First-principles data

1. Mn6CN2 [P-31m], neutral H interstitial, 27-atom cell, from the pure elements: r2SCAN energy of formation 0.20 eV
2. gallium(I) tetrachloroaluminate [P2₁/c], S_Cl (site 2 of 4), 1 of 16 replaced: SevenNet-0 (machine-learned potential) (remark: doubtful: it includes the strain energy of another functional's geometry) ΔE_sub 1.92 eV
3. Y₂CoAl [P4/mmm], Zn_Al, 1 of 8 replaced: r2SCAN ΔE_sub 0.23 eV
4. AuCu2Zn, (110) film, about 9 Å thick ({101} on the underlying tetragonal axes): r2SCAN (remark: doubtful) electronic DOS in a window of about ±0.2 eV centered on the Fermi energy 0.299 states/eV per atom
5. GaSF [P3m1], 2D sheet, 2-layer stack: r2SCAN (remark: doubtful) electron affinity 3.25 eV
6. Mn₇FeAl₈ [Fd3̄m], two solute atoms far from each other: SOGGA11 electronic DOS in a window of about ±0.4 eV centered on the Fermi energy 0.980 states/eV per atom, spin polarization near the Fermi level -65.24 %, net spin magnetization integrated over the cell 25.96 Bohr magnetons, largest on-site spin moment 2.142 Bohr magnetons
7. SrAgP (112̄0) surface [P6₃/mmc], 8.7 Å thick: HISS electron affinity 2.76 eV
8. ZrAuCu, slab cut parallel to the (100) plane, approx. thickness 8 Å, Pt instead of the outermost Au: HSE06 (remark: doubtful) WF 3.96 eV
9. TiRuNiAl [F4̄3m], neutral Va_Ni, 32-atom host supercell, chemical potentials taken from the elemental phases: r2SCAN+rVV10 energy of formation 1.46 eV
10. Ti₃Pd₄ (1 0 1) surface [I4/mmm], 9.6 Å thick: PET-OMAD-S (machine-learned potential) surface energy per unit area 2.07 J/m2
11. MoIr7 [Fm-3m]: r2SCAN electronic DOS in a window of about ±0.4 eV centered on the Fermi energy 0.751 states/eV per atom
12. NbAu₄ (1 0 1) surface [I4/mmm], 11.4 Å thick: PBEsol surface energy per unit area 1.64 J/m2